DFT results

compound  space group  functional  result
Rb₂Pm₂PaSe₆  #12  r²SCAN+rVV10  site moments without 4f moments (Pa) 0.96 μB
Pr₃Co₁₁B₄  #191  r²SCAN  site moments without 4f moments (B) -0.03 μB
samarium chromate(V)  #98  r²SCAN+U  site moments without 4f moments (Cr) 0.79 μB
Pr₇BBr₁₂  #148  r²SCAN+rVV10  site moments without 4f moments (B) -0.10 μB
CsCl-type TbCd  -  r²SCAN  site moments without 4f moments (Tb) 0.05 μB
Sm₃Rh  #62  r²SCAN  site moments without 4f moments (Rh) 0.03 μB
PmCrWO₆  #163  r²SCAN+U  site moments without 4f moments (Cr) 2.43 μB
Tm₂V₂O₇ pyrochlore  -  r²SCAN+U  site moments without 4f moments (V) 0.84 μB
Pm₂Sm₃PuN₆  #12  r²SCAN  site moments without 4f moments (Pu) 3.97 μB
Pr₆Fe₁₃Tl  #140  r²SCAN  site moments without 4f moments (Tl) 0.09 μB
Nd₂Fe₁₅Al₂  #166  r²SCAN  site moments without 4f moments (Nd) -0.35 μB; site moments without 4f moments (Al) -0.15 μB
Sm₆TcO₁₂  #148  r²SCAN  site moments without 4f moments (Tc) 0.57 μB
Ho₆MnTe₂  #189  r²SCAN+rVV10  site moments without 4f moments (Mn) 3.41 μB
DyFe₄Al₈  #139  r²SCAN  site moments without 4f moments (Dy) -0.10 μB; site moments without 4f moments (Fe) 2.00 μB
B2 SmZn  -  r²SCAN  site moments without 4f moments (Sm) 0.08 μB
Dy₅Rh₂O₁₂  #12  r²SCAN  site moments without 4f moments (Rh) 0.70 μB
Rb₄Sm₃NpS₈  #166  r²SCAN+rVV10  site moments without 4f moments (Np) 3.63 μB
ErFe4B  P6/mmm  r²SCAN  site moments without 4f moments (B) -0.20 μB
Nd3Tl  Pm-3m  r²SCAN  site moments without 4f moments (Nd) 0.28 μB; site moments without 4f moments (Tl) -0.04 μB
Er₆Mn₂₃  #225  r²SCAN  site moments without 4f moments (Er) 0.13 μB
DyFe₄Ge₂  #136  r²SCAN  site moments without 4f moments (Dy) -0.15 μB; site moments without 4f moments (Fe) 2.68 μB; site moments without 4f moments (Ge) -0.07 μB
Ho7FeI12  R-3  r²SCAN+rVV10  site moments without 4f moments (Fe) -0.52 μB
Tb₂CuB₈O₁₆  #14  r²SCAN  site moments without 4f moments (Cu) 0.71 μB
Cs3Dy2US6  C2/m  r²SCAN+rVV10  site moments without 4f moments (U) 2.59 μB